Calculated properties

With DFT-HSE06, we obtain for the silicon-arsenic pair (Si_B–As_B) in cubic BAs [F-43m, cubic] (lowest formation energy configuration for each q) (remark: not checked against measurements) an E(0/−) - E_VBM of 1.57 eV, a d(E_T − E_V)/dp, 0/-1 level of 0 meV/GPa and a d[E_C − ε(0/-1)]/dP of -7 meV/GPa.
With transition-state theory with Eckart tunneling on PW6B95-D3(BJ)//ωB97X-D3(BJ), we obtain for the homogeneous gas-phase protolytic reaction between TaI5 and PH3 producing Ta(PH2)I4 and HI (remark: the same calculation in ωB97M-V missed its lab check on rates) a log10 rate constant (cm3 molecule-1 s-1, 100 °C, high-P limit) of -22.2, a log10 rate constant (cm3 molecule-1 s-1, 200 °C, high-P limit) of -20.4, a log10 rate constant (cm3 molecule-1 s-1, 300 °C, high-P limit) of -19.1 and a log10 rate constant (cm3 molecule-1 s-1, 400 °C, high-P limit) of -18.2.
Calculations on a gold dopant on a gallium site (Au_Ga) in zinc-blende GaP [F-43m, cubic] (charge -1, spin 1/2, about Cs symmetry, nucleus: Ga with 4 P at 2.35 to 2.38 Å, 5.87 Å from the atom with the most spin, mean of 2 alike) with DFT-HSE06 yield a N↑ − N↓ in the atom's Voronoi cell of 0.018 electrons, a local s-channel spin population (PAW-sphere projection) of 0.002 electrons, a l = 1 component of the spin population in the atom's PAW sphere of 0.010 electrons and a d-projected spin magnetization within the atom's PAW sphere of 0.006 electrons.
With DFT-r2SCAN, we obtain for F-43m ZnTe containing 5.6×10²⁰ cm⁻³ of N_Te defects (3.12% of Te sites) (non-SOC calculation, ordered array of charge-neutral dopants, undoped r2SCAN+rVV10 cell parameters) (remark: not checked against measurements) a hole Fermi energy (E_v − E_F) with the acceptors replaced by host atoms and their holes compensated by jellium of 0.160 eV.
Calculations on the aqueous cleavage of the Si-O bond of Si(OSiH3)F2-OSiH3 (a cluster model of SiO2) by H3PO4 (1 further explicit water, etchant at 1 mol/L, associative path) with ωB97M-V/C-PCM//B3LYP-D4 (remark: this method missed its lab check) yield a free energy of the pre-reaction complex with respect to the isolated reactants at 25 °C of 29.7 kJ/mol, a G_rel of the 1st TS (forming Si–O bond, 25 °C, zero at separated reactants) of 38.7 kJ/mol, a ΔG of the adduct intermediate with respect to the separate reactants at 25 °C of 33.0 kJ/mol, a ΔG(separated reactants → TS2) for Si–O bond cleavage with transfer of hydrogen at 25 °C of 57.0 kJ/mol and a Gibbs free energy of the product complex relative to the separated reactants at 25 °C of 43.8 kJ/mol.
With r2SCAN on r2SCAN+rVV10 geometries, we obtain for a C atom (in C12H29N3Ta; bonded to 2 H, N and C; one of 4 alike) of the adsorbed product of the step O-H* + Ta(NtBu)(NEt2)3 → O-Ta(NtBu)(NEt2)2* + HNEt2 on hydroxylated monoclinic ZrO2(001), with 7.5 bridging OH per nm² (coverage 0.93 per nm²) (remark: the product may have lower forms) a net Bader charge of the carbon atom in the ground state of 0.37 e, a Q_Bader of C (final state, incl. core-hole charge) of -0.76 e, a core-hole-induced increase in the adsorbate's Bader electron count (overestimates CT) of 0.15 and a peak-to-peak variation of the initial-state carbon 1s shift among like atoms of 0.42 eV.
With r2SCAN+rVV10, we obtain for one CO molecule on free-standing monolayer h-BN with a 16-atom hole (four rings, fused as in pyrene) whose 10 rim atoms each carry one H (the relaxed defect's two sides differ, and one is called the upper, at the transition state for passing through) (remark: within the noise) a wavenumber of the guest's 2nd highest vibration in the harmonic approximation (sheet immobilised) of 50 cm^-1, a harmonic wavenumber ν̃ of the 3rd highest guest mode (rigid sheet) of 43 cm^-1, a 4th highest normal-mode frequency of the guest in the harmonic, frozen-sheet approximation of 18 cm^-1, a harmonic wavenumber of the guest with the sheet held still (5th highest mode, negative if imaginary) of -36 cm-1 and a ν_imag along the path (sheet atoms frozen) of 73 cm^-1.
Calculations on a surface O atom (bonded to H and Hf, and to Si of the adsorbate; donating an H bond to F; 0.2 Å above the adsorbate-free surface's top heavy atom) beside reacted SiMe3F (split into C3H9Si (on O) and F (on Hf)) on monoclinic HfO2(-111) hydroxylated to 2.3 bridged and 2.3 terminal OH groups/nm² (adsorbate coverage of 0.76 per nm²) with r2SCAN ΔSCF on r2SCAN+rVV10 geometries (remark: its lab check passed, but had no case like this; other products may be lower) yield an O 1s binding energy (referenced to the vacuum level of the adsorbate-free surface, calibrated to one measured line) of 537.70 eV, an O 1s relative binding energy (substrate line set to zero) of 2.50 eV, an O 1s core-level shift excluding final-state screening, relative to the same line of the substrate of 1.25 eV and a final-state relaxation term in BE(O 1s) − BE(substrate O 1s) of 1.25 eV.
With DFT-r2SCAN, we obtain for an O vacancy close to the o-HfO2(100)/a-SiO2 heterointerface (2-coordinated site (all Si) in amorphous SiO2, 5.7 Å away from interface 1) (remark: one site in one model; includes a wider rearrangement of the stack; the same calculation in HSE06 missed its lab check) an effective U for charge state +1 of -0.97 eV.
Calculations on an O atom (bonded to 3 In and 1 Ga; 3.23 Å from the defect) at an O vacancy holding one H (charge +1; as H on metal; the missing O was bonded to 2 In and 2 Ga; nearest metals Ga at 1.6 Å, In at 2.2 Å, In at 2.3 Å, Ga at 2.6 Å and Ga at 3.6 Å) in amorphous In-Ga-O with In:Ga = 1:1 with DFT-r2SCAN (remark: not checked against measurements; a learned potential made the glass; without the cell's charged background, about 0.2 eV higher per unit of positive charge; with the core hole its sign may differ) yield an initial-state O 1s core-level binding energy shift relative to the O average in the defect-free film of 0.03 eV and an initial-state contribution to the O 1s binding energy shift, referenced to the same atom with no defect present of 0.16 eV.
With DFT-HSE06, we obtain for hydrogen at an interstitial site (H_i) in cuprite (Cu2O) (net spin moment: 0 μB for charge +1, 1 μB for charge 0, metastable defect configuration for charge +1) a mass-weighted lattice relaxation ΔQ between the +1 and 0 charge states of 1.64 amu^½ Å and a largest atom displacement on changing charge state, +1/0 of 0.06 Å.
With a mean-field microkinetic model on optB88-vdW//rev-vdW-DF2 (worse than guessing on published processes), we obtain for thermal ALD, Co(iPr-amd)2 → NH3, Co on Co(0001) (doses: 10 Pa for 2 s then 100 Pa for 10 s, with 5 s purges, iPr-amd: N,N'-diisopropylacetamidinate) (remark: this model missed its lab check; the precursor already loosens a ligand as it lands; the model has no sink for the precursor's carbon, so any that stays limits growth; saturation is unsure, as dense layers rebuild the surface; self-limited growth, with solid C favoured) a net Co loading per cycle at T = 300 °C of 0.45 atoms/nm² and a net Co loading per cycle at T = 400 °C of 1.2 atoms/nm².
With harmonic transition-state theory on optB88-vdW//rev-vdW-DF2, we obtain for the reaction CF2C(O)CHC(CF)O* → CC(O)CHC(CF2)O* + F* on Al/Cu-terminated η2-CuAl(001) (axes b < c < a) (remark: the same calculation in rev-vdW-DF2 missed its lab check on barriers) a log10(k_f/s⁻¹) at 200 °C of 8.6, a log10(k_f/s⁻¹) at 300 °C of 9.4, a log10(k_f/s⁻¹) at 400 °C of 10.0 and a log10 of the reverse rate constant in s⁻¹ at 300 °C, per site at unit coverages of -12.7.
With BEEF-vdW on rev-vdW-DF2 geometries, we obtain for an ordered monolayer of the alcohol C12H26O (R-OH → RO* + H*, R = dodecyl, H* on a surface anion) on bare rutile TiO2(110) (molecules packed at 3.49 per nm², 2 to a cell) (remark: not checked against measurements; sensitive to the slab's thickness; protons moved, so the layer isn't quite the equation's product) a reaction energy per molecule relative to the uncoated surface and gas-phase molecules (negative = favorable) of -1.55 eV.
With r2SCAN+rVV10, we obtain for a C atom (in C10H24N3W; bonded to N and 3 C; one of 2 alike) of reacted W(NtBu)2(NMe2)2 (split into C10H24N3W (on Mo) and C2H6N (on Mo)) on adsorbate-free Mo (110) facet (adsorbate coverage of 0.65 per nm²) (remark: other products may be lower) a r(C-N) of 1.51 Å, a C-C bond length (min) of 1.52 Å, a largest bond length d(C–C) of 1.53 Å and a z − z(top heavy atom of the adsorbate-free surface) of 3.1 Å.
Calculations on interstitial H in amorphous In-Si oxide (In:Si = 14:1) (152-atom sample no. 5) with r2SCAN + transition-state theory (remark: a learned potential made the glass; the activation energy is too high, to judge by measurements on In-Ga-Zn oxides) yield a log10 of the defect diffusion coefficient in cm²/s for charge state +1 at 100 °C of -19.4, a log10 of the defect diffusion coefficient in cm²/s for charge state +1 at 200 °C of -15.7, a log10 of the defect diffusion coefficient in cm²/s for charge state +1 at 300 °C of -13.3 and a log10 of the defect diffusion coefficient in cm²/s for charge state +1 at 400 °C of -11.6.
Calculations on the reactant complex of the gas-phase oxidative addition Ir(Me-amd)(CO)2 + SiH2Cl2 → IrH(Me-amd)(SiHCl2)(CO)2 (singlet; Me-amd: N,N'-dimethylacetamidinate) with r2SCAN-D4//ωB97X-D3(BJ) (remark: not checked against measurements) yield a ΔH(298 K) relative to separated reactants of -21.6 kJ/mol.
With RPBE//rev-vdW-DF2, we obtain for the reaction Zr(N(CH3)2)(Cp)* → Zr(N(CH3)2)* + (Cp)* on Al-terminated D023-ZrAl3(110) (remark: this method puts whole depositions too far uphill) a surface reaction energy ΔE, each adsorbate in its own cell of 1.18 eV.
Calculations on an Al atom (bonded to 3 Cl, and to Ge of the surface) of intact adsorbed AlCl3 on pristine p(2×2)-reconstructed Ge(100) with buckled dimers (adsorbate coverage of 0.78 per nm²) with r2SCAN ΔSCF on r2SCAN+rVV10 geometries (remark: its lab check passed, but had no case like this; its calibration, in a metal, may not carry over) yield an Al 2p3/2 binding energy (referenced to the vacuum level of the adsorbate-free surface, calibrated to one measured line) of 79.10 eV.
With optB88-vdW//rev-vdW-DF2, we obtain for Al(CH3)2Cl adsorbed on aluminum-terminated RuAl(100) with a precoverage of 2.5 ethylcyclopentadienyl per nm² (slab area 1.61 × 10⁻¹⁴ cm² per cell) (remark: the same calculation in rev-vdW-DF2 missed its lab check on clean surfaces; the search may have missed a lower arrangement of the layer) an adsorption energy E_ads (negative = bound) of -0.90 eV.
Calculations on a P vacancy near the interface of pseudomorphic In0.5Ga0.5P on GaAs(001) (0.7 Å into the In0.5Ga0.5P from interface 1, at a site bonded to 3 Ga + 1 In) with DFT-HSE06 (remark: one site in one model) yield a total spin magnetization in charge state +3 of 0.00 Bohr magnetons and a closest Ga···In approach across the vacancy at charge state +3 of 4.80 Å.
With HSE06//r2SCAN+rVV10, we obtain for the removal of one surface atom as YBr3(g) on (111)-oriented bixbyite Y2O3 with 4.6 oxygen atoms per nm² of its clean surface exchanged for bromine at 2 Br per O (periodic surface cell, 1.94 nm² in area) (remark: not checked against measurements; a rebuilt layer, which a real surface needn't reach; an upper bound) an energy of removal at the most favourable site found, using surface ligands where any are needed of 1.70 eV.
With r2SCAN+rVV10, we obtain for a bilayer of GaSe-type GaInSe2 (Se-Ga-In-Se from the bottom) midway between AbbA BaaB and AbbA CbbC stacking (stacking listed bottom to top, anions in uppercase) (remark: not checked against measurements) an energy relative to AbbA BaaB stacking of 16.05 meV per unit cell, a van der Waals gap (distance between facing atomic planes) of 3.341 Å and a Δφ (electrostatic potential in vacuum, above minus below) of -486.7 mV.
With r2SCAN with semicore states, we obtain for a Ga atom (bonded to 4 O at 1.80 to 1.91 Å) in a-In–Ga–Zn–O with cation ratio In:Ga:Zn = 2:3:1 (pristine structure from quench run 8) (remark: such values missed their lab check; a learned potential made the glass; the sign means little, as η is near 1) a C_Q(⁷¹Ga) of -17.5 MHz.